Compound	Symmetry	Method	Result
tetragonal YMo₂Ge₂C	P4/mmm, No. 123	r2SCAN meta-GGA	interband ε2 (0.5 eV) 35; interband ε2 (0.75 eV) 32; interband ε2 (1 eV) 30; interband ε2 (1.25 eV) 25; interband ε2 (1.5 eV) 23; interband ε2 (2 eV) 24
monoclinic PbAl₂SiO₆	C2/c, No. 15	r2SCAN meta-GGA	energy above hull 55 meV/atom; cohesive energy 5.96 eV/atom; density 4.67 g/cm³; formation energy with spin-orbit coupling -2.755 eV/atom